Computed values

* PdPtSn$_{4}$ (P4/mmm): r2SCAN+D3(BJ) density of states within about 0.4 eV of the Fermi energy 0.352 states/eV per atom
* BaNi$_{2}$SbSn (P4/nmm), neutral Ba vacancy (V$_{Ba}$), cell size N$_{atoms}$ = 30: r2SCAN+SOC density of states within about 0.4 eV of the Fermi energy 0.692 states/eV per atom
* IrAu2Zn6 (C2/m): LDA density of states within about 0.4 eV of the Fermi energy 0.258 states/eV per atom
* CuIn$_{2}$ (I4$_{1}$/acd): HSE06 density of states within about 0.4 eV of the Fermi energy 0.257 states/eV per atom
* IrMg$_{6}$Zn (I4/mmm), substitutional Pt on the Ir site (Pt$_{Ir}$), 20% Pt doping: PBEsol density of states within about 0.4 eV of the Fermi energy 0.319 states/eV per atom
* Ge$_{3}$Sc (Cmcm), neutral Ge-on-Sc antisite (Ge$_{Sc}$), cell size N$_{atoms}$ = 32: r2SCAN density of states within about 0.4 eV of the Fermi energy 0.343 states/eV per atom
* B$_{8}$Nb$_{3}$Ta$_{3}$ (P-1): HSE03+SOC density of states within about 0.4 eV of the Fermi energy 0.254 states/eV per atom
* HfPd5In4 (P4/mmm), neutral Hf-on-Pd antisite (site 2 of 3), 40-atom cell: r2SCAN density of states within about 0.4 eV of the Fermi energy 0.401 states/eV per atom
* scheelite-type CrErO$_{4}$: PBEsol density of states within about 0.4 eV of the Fermi energy 1.127 states/eV per atom, largest atomic spin magnetic moment 2.681 μB
* YCu3Al2 (Cmmm), Lu substituting for Y, 1 in 6: r2SCAN+SOC density of states within about 0.4 eV of the Fermi energy 0.370 states/eV per atom
* Zr3NbO (R-3m): r2SCAN+D3(BJ)-ATM density of states within about 0.4 eV of the Fermi energy 0.736 states/eV per atom
* HfPRh (P31m): SG4 density of states within about 0.4 eV of the Fermi energy 0.454 states/eV per atom
* Ni$_{5}$Sn$_{7}$ (I4mm): PBEsol density of states within about 0.4 eV of the Fermi energy 0.452 states/eV per atom
* AsMnS$_{4}$, nanosheet: r2SCAN density of states within about 0.4 eV of the Fermi energy 0.190 states/eV per atom, electron spin polarization in an energy window around E$_{F}$ 4.07 %, largest atomic spin magnetic moment 2.796 μB
* BiPdS (P2$_{1}$3), substitutional Br on the S site (Br$_{S}$), 1 of 8 replaced: HSE06 density of states within about 0.4 eV of the Fermi energy 0.245 states/eV per atom
* Au$_{7}$Ca (Fm-3m): r2SCAN+SOC density of states within about 0.4 eV of the Fermi energy 0.329 states/eV per atom
* AuIn$_{4}$IrSr$_{2}$ (Amm2): PBEsol density of states within about 0.4 eV of the Fermi energy 0.471 states/eV per atom
* AuInSn (P6$_{3}$mc): PBEsol density of states within about 0.4 eV of the Fermi energy 0.400 states/eV per atom
* Ba$_{2}$Cu$_{4}$Sb$_{3}$Sn (P-4m2), neutral Cu vacancy (V$_{Cu}$) (site 1 of 3), cell size N$_{atoms}$ = 30: PBEsol density of states within about 0.4 eV of the Fermi energy 0.374 states/eV per atom
* GaMn$_{8}$Zr$_{3}$ (P3m1), neutral Zr vacancy (V$_{Zr}$) (next to 1 Ga, 12 Mn and 3 Zr), cell size N$_{atoms}$ = 36: PBEsol density of states within about 0.4 eV of the Fermi energy 1.213 states/eV per atom, electron spin polarization in an energy window around E$_{F}$ 1.54 %
* Fe$_{2}$Mn$_{2}$Ni$_{3}$ (I4mm), substitutional Pt on the Ni site (Pt$_{Ni}$) (next to 4 Fe, 4 Mn and 4 Ni), 16.7% Pt doping: AM05 (remark: doubtful) density of states within about 0.4 eV of the Fermi energy 1.233 states/eV per atom, electron spin polarization in an energy window around E$_{F}$ 8.96 %, net spin magnetisation per cell 10.05 μB, largest atomic spin magnetic moment 2.495 μB
* wolfram (Im-3m), La substitutional (La$_{W}$), 3.12% La doping: r2SCAN density of states within about 0.4 eV of the Fermi energy 0.440 states/eV per atom
* C$_{3}$GaZr$_{4}$ (P6$_{3}$/mmc): MS-B86bl density of states within about 0.4 eV of the Fermi energy 0.226 states/eV per atom
* Ba$_{2}$GeSn (P2$_{1}$/m): HSE06 density of states within about 0.4 eV of the Fermi energy 0.365 states/eV per atom